Cu adatom on Nb(100) / r2SCAN+rVV10 / energy change on exchange with a surface atom: 0.693 eV
a single Zr adatom on Mo(211) / r2SCAN+rVV10 (remark: the program warned about an electronic state; the slab's magnetism may be an artefact) / energy change on exchange with a surface atom: 0.047 eV
Zr adatom on Rh(110) / PBEsol (remark: the adatom is metastable, as it's lower once it enters or rearranges the surface) / energy change on exchange with a surface atom: -0.320 eV
a single Co adatom on Cu(100) with Au in a quarter of its top layer / r2SCAN+rVV10 (remark: the added element's arrangement is assumed) / energy change on exchange with a surface atom: -0.191 eV